Crystal & Space group & Case & Functional & Remark & Binding energy of interstitial C to the vacancy (positive if they attract, without zero-point energy) [eV] & Binding energy of interstitial C to the vacancy (positive if they attract, with zero-point energy) [eV] \\
\hline
V2N & P-31m & C trapped at a vacancy of V, C next to 6 V, host N displaced off the lattice sites & r2SCAN & not checked against measurements; the lowest interstitial has a host atom off its site, which may take a high barrier to reach; in the undisturbed crystal it would dissolve less, bind to vacancies more strongly and perhaps move faster; a site further from the vacancy may bind it more & -0.02 & -0.02 \\